Computed values

According to r²SCAN+rVV10, a restructured bare (001) surface of monoclinic HfO2 following exchange of 0.9 oxygen atoms per nm² for 2 Br apiece (1.05 nm² cell) has a ΔE_vac vs. the unmodified surface (referenced to the potential deep in the slab) of 0.32 eV.

At the HSE06 on r²SCAN geometries level, rhombohedral InGaZnO4 (R3m) with Se substituting for 6.25% of the O (3.1×10²¹ dopants per cm³) (crystal with Ga and Zn in separate layers, periodic array of neutral dopants, site beside 1 Ga and 3 Zn, at the undoped r2SCAN lattice, site symmetry 3m, no spin-orbit coupling) (remark: not checked against measurements; another form is close in energy, and other methods may prefer it; the valence band edge is ill-defined) shows a ΔE on doping of the lowest split VBM level of -1.154 eV, a spectral weight w of the lowest-lying state split from the VB edge of 11 %, an energy of the second-lowest VBM-derived level in the doped crystal relative to the undoped VBM of -0.346 eV, a spectral weight of the second-lowest VBM-derived level of 18 %, a shift on doping of the third-lowest level into which the valence band edge splits of 0.982 eV and a spectral weight of the third-lowest level into which the valence band edge splits of 41 %.

At the LAK ΔSCF on r²SCAN geometries level, an O atom (neighbours Ga at 2.04 Å (which has 5 O), In at 2.05 Å (5 O), In at 2.18 Å (6 O); 2.61 Å from the defect) at interstitial H (charge -1; as H on metal; nearest metals Zn at 1.7 Å, Zn at 1.7 Å, In at 2.6 Å, Ga at 3.3 Å and Zn at 3.3 Å) in InGaZnO4 (amorphous) (remark: not checked against measurements; a learned potential made the glass; usually not the lowest form at this charge; without the cell's charged background, about 0.2 eV higher per unit of positive charge) shows a core-electron binding energy shift ΔCEBE of O 1s from the O mean in the defect-free film of -0.80 eV.

At the RPBE//rev-vdW-DF2 level, the reaction of Co(tmeda)Cl2* with AlI3* to form Co(tmeda)Cl* and AlClI3* on Al/Co-terminated CoAl(110) (tmeda: tetramethylethylenediamine) (remark: may include the slab's own magnetism; an adsorbate has partly split; only an estimate, as no saddle converged; further bonds break past the saddle) shows an activation energy relative to the separately adsorbed reactants of 0.42 eV.

According to r²SCAN-D4/SMD//B3LYP-D4, the aqueous cleavage of the B-O bond of [B(OH)3-OH]⁻ by H2O2 (keeping its O-O bond) (3 further explicit waters, etchant at 1 mol/L, dissociative path) (remark: this method missed its lab check) has a Gibbs free energy of the reactant complex relative to the separated reactants at 25 °C of -6.8 kJ/mol, a Gibbs energy of the first transition state relative to the separated reactants (B-O breaks and H transfer, 25 °C) of 31.4 kJ/mol, an intermediate-state free energy ΔG measured from the separate reactants at 25 °C (bond ruptured, nothing bound in its place) of -8.6 kJ/mol, a Gibbs energy at 25 °C of the second transition state, where the boron–oxygen bond forms, referenced to infinitely separated reactants of 17.5 kJ/mol and a Gibbs energy ΔG of the post-reactive complex relative to the reactants at infinite separation (25 °C) of -14.3 kJ/mol.

At the PBEsol ΔSCF on r²SCAN+rVV10 geometries level, a C atom (in C8H19HfN2; bonded to 2 H, N and C; one of 3 alike) of the adsorbed product of the step O-Hf(NEt2)3* → O-Hf(NEt2)(NEtCHMe)* + HNEt2 (earlier: Hf(NEt2)4 binds at O-H and loses NEt2 as HNEt2) on silanol-terminated SiO2 (α-cristobalite, (101) face) with 4.9 single ≡Si–OH sites per nm² (coverage 0.61 per nm²) (remark: its lab check passed, but had no case like this; the product may have lower forms) shows an EB(C 1s) (adsorbate-free surface E_vac = 0, calibrated to one experimental line) of 290.62 eV.

At the rev-vdW-DF2 level, H adsorbed on the Ir(111) surface with 1.9 preadsorbed EtCp ligands per nm² (1.61 nm² cell) (remark: this method missed its lab check on clean surfaces) shows a ΔEf (vs. H2(g)) of -0.36 eV.

According to ωB97M-V without VV10//ωB97X-D3(BJ), gaseous Mo(PMe3) (name: (trimethylphosphine)molybdenum) (remark: a ground state's spin is unsure) has a permanent dipole moment (PDM) of 5.87 D.